DFT results

B4CrTi (Pmma, no. 51)
functional: r2SCAN
mean atomic volume: 8.2 Å3/atom